DFT results

formula, space group, functional, transverse acoustic velocity vT in polycrystalline form [km s⁻¹], θD^el [K]
LaInSe₂, "Pmn2₁, #31", PBEsol, 2.184, 244.8
YSc₃C₂, "R-3m, #166", HSE06, 3.801, 470.7
B₂Al₂NAsP₂, "C2, #5", PBEsol, 4.859, 673.0
CdZnAl₃InO₈, "Cm, #8", SevenNet-l3i5 (machine-learned potential), 2.629, 394.5